Calculated properties

Task: estimate the BEEF-vdW result for ZnPtRhTa in I-4m2, #119 (remark: without LO-TO splitting).
Answer: top zone-centre optical mode 192 1/cm

Task: estimate the DFT-r2SCAN result for ordered Sc<sub>0.25</sub>Al<sub>0.75</sub>N in P3m1, #156 (+1% biaxial strain in the (0001) plane, other dimensions held).
Answer: strain energy 2.985 meV per atom and mean in-plane stress σ<sub>∥</sub> (positive = tensile) 4.381 GPa

Task: estimate the DFT-r2SCAN result for TiAuAgLi<sub>2</sub>S<sub>4</sub> in I222, #23.
Answer: ΔE<sub>f</sub> -1.04 eV atom⁻¹

Task: estimate the DFT (LDA) result for RuOsSe<sub>4</sub> in P2<sub>1</sub>/c, #14.
Answer: calculated energy gap 0.00 eV

Task: estimate the r2SCAN+D3(BJ) result for GaMg<sub>2</sub>Si in Amm2, #38.
Answer: density of states N(E) averaged over approximately E<sub>F</sub> ± 0.2 eV 0.166 states/eV per atom, ⟨v<sub>F</sub>⟩ 9.800 10⁵ m/s, polarization-averaged intraband plasma energy 4.825 eV and direction-averaged ρλ 22.81 10⁻¹⁶ Ω m²

Q: What does DFT-PBEsol give for ordered Ba<sub>0.5</sub>Sr<sub>0.5</sub>PdZn in P-3m1, #164?
A: The polarization-averaged intraband plasma energy is 4.257 eV, the unscreened plasma energy in the basal plane is 4.939 eV, the unscreened plasma frequency along c is 2.362 eV, the direction-averaged ρλ is 18.77 10⁻¹⁶ Ω m², the ρλ perpendicular to the c-axis is 14.29 10⁻¹⁶ Ω m² and the (ρλ)_c is 50.33 10⁻¹⁶ Ω m².

Q: What does MACE-MPA-0 (machine-learned potential) give for LaAu2Cd2 in Fmmm?
A: The volume per atom is 24.1 Å³ per atom.

Task: estimate the r2SCAN+SOC result for PtPdSi in F-43m, #216.
Answer: calculated energy gap 0.00 eV

Q: What does EAM (force field) give for AgAuCu<sub>3</sub> in C2/c, #15?
A: The polycrystalline shear modulus in the Voigt-Reuss-Hill approximation is 24.26 GPa, the isotropic Young's modulus in the Voigt–Reuss–Hill (VRH) scheme is 68.19 GPa, the maximum zone-centre phonon frequency ω<sub>max</sub> of the modelled cell is 210.1 1/cm, the energy of mixing ΔE<sub>mix</sub> (reference states: Au<sub>4</sub>Ag and Cu<sub>4</sub>Ag, both in space group Immm) is -64.64 meV per atom, the Hill-averaged Poisson ratio is 0.405 and the longitudinal wave velocity of the polycrystalline aggregate is 3.629 km s⁻¹.

Q: What does DFT-r2SCAN give for ThLiNS in R-3m, #166 (remark: without LO-TO splitting)?
A: The top zone-centre optical mode is 571 1/cm.

Q: What does DFT-r2SCAN give for InIr<sub>5</sub> in P-62m, #189 (on the lattice of Pt5In)?
A: The density of states N(E) averaged over approximately E<sub>F</sub> ± 0.2 eV is 0.888 states/eV per atom, the polarization-averaged intraband plasma energy is 3.904 eV, the unscreened plasma energy in the basal plane is 3.238 eV, the unscreened plasma frequency along c is 4.975 eV, the direction-averaged ρλ is 12.86 10⁻¹⁶ Ω m² and the ρλ perpendicular to the c-axis is 17.57 10⁻¹⁶ Ω m².

Q: What does DFT-PBEsol give for PbSi<sub>2</sub>CGe<sub>2</sub> in Imm2, #44?
A: The volume per atom is 21.0 Å³ per atom.

Q: What does DFT-r2SCAN give for AlGa<sub>2</sub>B<sub>3</sub>N<sub>2</sub>P<sub>4</sub> in Cm, #8 (+1.5% biaxial strain in the (001) plane)?
A: The minimum optical phonon frequency ω<sub>min</sub> at the Γ point (imaginary modes negative) is 104.9 1/cm.

Task: estimate the DFT-r2SCAN result for Ga<sub>3</sub>AgAs<sub>2</sub>Te<sub>2</sub> in P-4m2, #115.
Answer: K<sub>0</sub> 58 GPa

Task: estimate the DFT-PBEsol result for AgCdAlSe3 in Cm.
Answer: polycrystalline shear modulus in the Voigt-Reuss-Hill approximation 16.39 GPa, isotropic Young's modulus in the Voigt–Reuss–Hill (VRH) scheme 44.88 GPa, Hill-averaged Poisson ratio 0.369, longitudinal wave velocity of the polycrystalline aggregate 3.870 km s⁻¹ and transverse elastic wave velocity in the polycrystal 1.764 km s⁻¹

Task: estimate the DFT-r2SCAN result for Sr2BiTaO6 in C2/m.
Answer: ΔE<sub>f</sub> -2.76 eV atom⁻¹

Task: estimate the HSE12 result for Sn<sub>2</sub>Ti<sub>3</sub>S<sub>5</sub>Se<sub>5</sub> in P3m1, #156 (at 8 GPa) (remark: doubtful).
Answer: calculated energy gap 0.22 eV

Q: What does GFN1-xTB (tight binding) give for PtS in P4<sub>2</sub>/mmc, #131 (-4.5% biaxial strain in the (100) plane, other dimensions held)?
A: The strain energy is 90.07 meV per atom and the mean in-plane stress σ<sub>∥</sub> (positive = tensile) is -19.29 GPa.

Q: What does DFT-HSE06 give for LiN<sub>3</sub> in C2/m, #12?
A: The volume per atom is 11.0 Å³ per atom.

Q: What does MACE-MPA-0 (machine-learned potential) give for Mg<sub>4</sub>Sb<sub>2</sub>O in I4/mmm, #139 (on the lattice of Mg4Bi2O)?
A: The minimum optical phonon frequency ω<sub>min</sub> at the Γ point (imaginary modes negative) is 74.23 1/cm.

Task: estimate the r2SCAN+SOC result for double perovskite WCa<sub>3</sub>O<sub>6</sub>.
Answer: calculated minimum direct band gap 3.775 eV

Q: What does DFT-HSE06 give for ZrZn2Ga in P4/mmm?
A: The calculated energy gap is 0.00 eV.

Q: What does r2SCAN+D3(BJ) give for KNaLiVSe4 in I-4?
A: The minimum optical phonon frequency ω<sub>min</sub> at the Γ point (imaginary modes negative) is 50.02 1/cm.

Task: estimate the SevenNet-l3i5 (machine-learned potential) result for Sc<sub>2</sub>Ba<sub>2</sub>Si<sub>2</sub>O in I4/mmm, #139.
Answer: C<sub>44</sub> 20.41 GPa, Hill-averaged Poisson ratio 0.249, longitudinal wave velocity of the polycrystalline aggregate 3.872 km s⁻¹, transverse elastic wave velocity in the polycrystal 2.239 km s⁻¹ and Debye temperature from elastic constants 252.3 K